DFT results

Ba2SnZn (space group Fm-3m, no. 225) by DFT-r2SCAN → average Ba Bader charge 1.17 e, average Zn Bader charge -0.59 e, average Sn Bader charge -1.75 e
Na3Ca2SbO6 (space group Fddd) by DFT-r2SCAN → average Na Bader charge 0.86 e, average Ca Bader charge 1.55 e, average Sb Bader charge 2.93 e, average O Bader charge -1.44 e
Ga4La2PdZn3 (space group P-4m2, no. 115) by DFT-r2SCAN → average La Bader charge 1.50 e, average Pd Bader charge -0.89 e, average Zn Bader charge -0.30 e, average Ga Bader charge -0.30 e
C18H12N4O4 (space group P-1, no. 2) by r²SCAN+rVV10 → average C Bader charge 0.53 e, average H Bader charge 0.07 e, average O Bader charge -1.20 e, average N Bader charge -1.39 e
K2MgSnS4 (space group I-4) by r²SCAN+rVV10 → average K Bader charge 0.83 e, average Mg Bader charge 1.67 e, average Sn Bader charge 1.60 e, average S Bader charge -1.23 e
Tl2Pb2Te3 (space group C2/m) by r²SCAN+rVV10 → average Tl Bader charge 0.37 e, average Pb Bader charge 0.70 e, average Te Bader charge -0.72 e
Cl3ITh (space group C2/m, no. 12) by r²SCAN+rVV10 → average Th Bader charge 2.52 e, average I Bader charge -0.58 e, average Cl Bader charge -0.65 e
In3La2SnTe6 (space group C2/m, no. 12) by r²SCAN+rVV10 → average La Bader charge 1.68 e, average In Bader charge 0.59 e, average Sn Bader charge 0.67 e, average Te Bader charge -0.96 e